Computed values

MACE-MPA-0 (machine-learned potential) predicts that CaFeOS [Cmc21, no. 36] (remark: doubtful: it relaxed to a cell whose proportions differ from the given one's by over 8%) has a shear modulus (Hill average) of 23.40 GPa, a Young's modulus (Hill average) of 62.23 GPa, a highest zone-centre vibration of the computed cell of 437.4 cm⁻¹, a Poisson's ratio (Hill average) of 0.330, a longitudinal speed of sound in a polycrystal of 5.296 km/s and a transverse speed of sound in a polycrystal of 2.671 km/s.

BEEF-vdW predicts that Ca2N2H [C2/c, no. 15] has a volume of 15.3 Å³ per atom.

mTASK gives Heusler TiCo2Ge (ε_biax = +2% in the (110) plane, all other strains zero) (remark: doubtful) a density of states within about 0.2 eV of the Fermi level of 0.171 states/eV per atom, a mean Fermi velocity of 4.967 10⁵ m/s, a spin polarisation near the Fermi level of 98.42 % and a largest spin moment on one atom of 1.379 μB.

DFT-PBEsol gives Cr2RuIr5 [I4/mmm, no. 139] a theoretical band gap of 0.00 eV.

WC predicts that Cs2Rb2AuI2Br [Cmmm, no. 65] has a hole mass (harmonic mean over directions) of 1.855 m_e, a highest zone-centre vibration of the computed cell of 98.54 cm⁻¹ and an energy of mixing from Cs2Rb2AuBr3 and Cs2Rb2AuI3 in the Cmmm structure of 10.33 meV/atom.

r²SCAN+D3(BJ)-ATM gives TaPt8 [I4/mmm, no. 139] a volume of 15.3 Å³ per atom.

DFT-r2SCAN predicts that V4FeNi [P4/mmm, no. 123] (remark: doubtful) has a volume of 12.8 Å³ per atom.

DFT-PBEsol gives Ba2SrIn2O6 [C2/m] a mean electron effective mass of 0.44 electron masses.